DFT-PBE run on Nb2CN (space group P-3m1), +1% biaxial strain in the (0001) plane finished: N(E) within ~0.2 eV of E_F = 0.444 states/eV per atom
DFT-PBEsol run on tungsten phosphide (WP) (space group I4_1md), on the lattice of TaP finished: N(E) within ~0.2 eV of E_F = 0.594 states/eV per atom, Fermi-surface average of v_F = 4.383 10⁵ m/s, Voigt–Reuss–Hill shear modulus = 101.4 GPa, VRH Young's modulus = 256.4 GPa, C11 = 318.9 GPa, C12 = 130.2 GPa